Computed values

Task: estimate the r2SCAN+rVV10 result for amorphous Si0.293C0.397N0.31:H (42 at.% H, 2.080 g/cm3) (remark: a learned potential made the glass).
Answer: elastic modulus (E) 113 GPa, average coordination number 3.58, average bond distance 1.730 Å, energy of formation -0.346 eV atom⁻¹ and p 1.1 GPa

Q: What does r2SCAN with HSE06's shift give for amorphous arsenic-phosphorus-sulfur (40 at.% As, 15 at.% P and 45 at.% S) (remark: a learned potential made the glass)?
A: The n(1550 nm) is 2.741.

Task: estimate the r2SCAN with HSE06's shift result for amorphous Ti-Bi-Ba-O (cation ratio Ti:Bi:Ba = 54:40:6) (remark: a learned potential made the glass).
Answer: computed Tauc bandgap E_g 3.68 eV and n(633 nm) 2.387

Q: What does r²SCAN give for amorphous Sb28Ge20Se47Te5 (remark: a learned potential made the glass)?
A: The DC dielectric constant is 24.4.

Q: What does r2SCAN+rVV10 give for amorphous Si0.303B0.169N0.528:H (11 at.% H, 2.156 g/cm3) (remark: a learned potential made the glass)?
A: The elastic modulus (E) is 143 GPa, the average bond distance is 1.680 Å, the energy of formation is -0.867 eV atom⁻¹ and the p is -4.2 GPa.

Task: estimate the r2SCAN+rVV10 result for amorphous germanium-silicon-tellurium-sulfur (5 at.% Ge, 5 at.% Si, 70 at.% Te and 20 at.% S) (remark: a learned potential made the glass).
Answer: ρ 4.871 g cm⁻³, elastic modulus (E) 18.3 GPa, average coordination number 2.32, average bond distance 2.607 Å and energy of formation -0.0392 eV atom⁻¹

Task: estimate the r²SCAN result for amorphous phosphorus-selenium-sulfur (5 at.% P, 35 at.% Se and 60 at.% S) (remark: a learned potential made the glass).
Answer: DC dielectric constant 5.74

Task: estimate the r²SCAN result for amorphous Si50B22Na18Al10 oxide (remark: a learned potential made the glass).
Answer: DC dielectric constant 4.66